{"formula": "ordered Ru2ZnSn0.5Ge0.5", "sg": "P4/mmm", "case": "superlattice period 1 + 1", "xc": "optB88-vdW", "density of states within about 0.4 eV of the Fermi level [states/eV per atom]": 0.983}
{"formula": "Re2SSeTe2", "sg": "P3m1", "xc": "LDA+SOC", "density of states within about 0.4 eV of the Fermi level [states/eV per atom]": 0.734}
{"formula": "In2AgAu", "sg": "Pmma", "xc": "LAK", "density of states within about 0.4 eV of the Fermi level [states/eV per atom]": 0.356}
{"formula": "ZrWN2", "sg": "P-3m1", "xc": "PBEsol", "density of states within about 0.4 eV of the Fermi level [states/eV per atom]": 0.333}
{"formula": "NbVO4", "sg": "Cmmm", "case": "1 + 1 superlattice", "xc": "LDA", "density of states within about 0.4 eV of the Fermi level [states/eV per atom]": 0.562, "spin polarisation near the Fermi level [%]": 72.11, "largest spin moment on one atom [μB]": 1.185}
{"formula": "Sn2AuSb2", "sg": "Pban", "case": "superlattice period 2 + 2", "xc": "PBE", "density of states within about 0.4 eV of the Fermi level [states/eV per atom]": 0.535}
{"formula": "ZrHfCN", "sg": "P-6m2", "case": "superlattice period 2 + 2", "xc": "WC", "density of states within about 0.4 eV of the Fermi level [states/eV per atom]": 0.265}
{"formula": "Hf4CN", "sg": "I-4m2", "xc": "AM05", "density of states within about 0.4 eV of the Fermi level [states/eV per atom]": 0.445}
{"formula": "CoPd", "sg": "P-6m2", "xc": "PBE", "density of states within about 0.4 eV of the Fermi level [states/eV per atom]": 1.164, "spin polarisation near the Fermi level [%]": -73.74, "largest spin moment on one atom [μB]": 1.959, "experiment": "CoPd (phase not stated): ordered moment 2 μB (for Co, neutron diffraction)"}
{"formula": "AlCuCo", "sg": "P3m1", "xc": "LDA", "density of states within about 0.4 eV of the Fermi level [states/eV per atom]": 0.836, "spin polarisation near the Fermi level [%]": -48.47, "largest spin moment on one atom [μB]": 1.196}
{"formula": "Sn2PdNiCu2Ag2", "sg": "Pm", "case": "superlattice period 3 + 3", "xc": "PBE", "density of states within about 0.4 eV of the Fermi level [states/eV per atom]": 0.444}
{"formula": "ordered Sn0.5Si0.25Ge0.25", "sg": "P2/m", "case": "superlattice period 1 + 1", "xc": "r²SCAN", "density of states within about 0.4 eV of the Fermi level [states/eV per atom]": 0.161}
{"formula": "MoTaZr", "sg": "Cmmm", "case": "superlattice period 1 + 1", "xc": "RPBE", "density of states within about 0.4 eV of the Fermi level [states/eV per atom]": 1.150}
{"formula": "Sn3HfSe8", "sg": "R-3m", "xc": "PBEsol", "density of states within about 0.4 eV of the Fermi level [states/eV per atom]": 0.244}
{"formula": "NbMoCr2Al2C2", "sg": "P3m1", "case": "1 + 1 superlattice", "xc": "PBEsol", "density of states within about 0.4 eV of the Fermi level [states/eV per atom]": 0.661}
{"formula": "Cu2PtNiCo4", "sg": "P2/m", "case": "superlattice period 1 + 1", "xc": "PBE", "density of states within about 0.4 eV of the Fermi level [states/eV per atom]": 1.169, "spin polarisation near the Fermi level [%]": -66.61, "largest spin moment on one atom [μB]": 1.761}
{"formula": "FeCo2CSn", "sg": "P4/mmm", "xc": "PBEsol", "density of states within about 0.4 eV of the Fermi level [states/eV per atom]": 0.921, "spin polarisation near the Fermi level [%]": -5.23, "largest spin moment on one atom [μB]": 0.546}
{"formula": "HfNb2CN2", "sg": "I4/mmm", "xc": "LDA", "density of states within about 0.4 eV of the Fermi level [states/eV per atom]": 0.424}
{"formula": "CuLiAg2Ti4", "sg": "P4mm", "case": "superlattice period 1 + 1", "xc": "WC", "density of states within about 0.4 eV of the Fermi level [states/eV per atom]": 0.614}
{"formula": "MgCu2-type Fe2Zr", "xc": "PBEsol", "density of states within about 0.4 eV of the Fermi level [states/eV per atom]": 0.963, "spin polarisation near the Fermi level [%]": -15.49, "largest spin moment on one atom [μB]": 1.710, "experiment": "ordered moment 1.56 μB (MgCu2 type, for Fe)"}
{"formula": "PdPtGeSi", "sg": "P21", "case": "2 + 2 superlattice", "xc": "PW91", "density of states within about 0.4 eV of the Fermi level [states/eV per atom]": 0.303}
{"formula": "Cr2VNbTi2N6", "sg": "P3m1", "case": "superlattice period 1 + 1", "xc": "r²SCAN", "density of states within about 0.4 eV of the Fermi level [states/eV per atom]": 0.448, "spin polarisation near the Fermi level [%]": 26.26, "largest spin moment on one atom [μB]": 2.362}
{"formula": "TaNbN2", "sg": "P-6m2", "xc": "PBE", "density of states within about 0.4 eV of the Fermi level [states/eV per atom]": 0.095}
{"formula": "W2N", "sg": "R-3m", "xc": "LDA", "density of states within about 0.4 eV of the Fermi level [states/eV per atom]": 0.539}
{"formula": "PrSbTe", "sg": "P4/nmm", "xc": "PBEsol", "density of states within about 0.4 eV of the Fermi level [states/eV per atom]": 2.123, "spin polarisation near the Fermi level [%]": 88.12, "largest spin moment on one atom [μB]": 1.880}
{"formula": "Fe2PtNi", "sg": "P4/mmm", "case": "superlattice period 1 + 1", "xc": "RPBE", "density of states within about 0.4 eV of the Fermi level [states/eV per atom]": 0.784, "spin polarisation near the Fermi level [%]": -52.32, "largest spin moment on one atom [μB]": 2.798}
{"formula": "VAlS4", "sg": "P2/m", "xc": "PBE+D3(BJ)", "density of states within about 0.4 eV of the Fermi level [states/eV per atom]": 0.423}
{"formula": "AuTi", "sg": "P-3m1", "case": "superlattice period 2 + 2", "xc": "PBE", "density of states within about 0.4 eV of the Fermi level [states/eV per atom]": 0.847}
{"formula": "Ni2CuFe", "sg": "P2/m", "xc": "RPBE", "density of states within about 0.4 eV of the Fermi level [states/eV per atom]": 0.975, "spin polarisation near the Fermi level [%]": -62.05, "largest spin moment on one atom [μB]": 2.868}
{"formula": "TaSb2", "sg": "C2/m", "xc": "PBEsol", "density of states within about 0.4 eV of the Fermi level [states/eV per atom]": 0.204}
{"formula": "TaNb2N3", "sg": "Cm", "xc": "LDA", "density of states within about 0.4 eV of the Fermi level [states/eV per atom]": 0.112}
{"formula": "palladium", "xc": "RPBE", "remark": "doubtful", "density of states within about 0.4 eV of the Fermi level [states/eV per atom]": 1.627}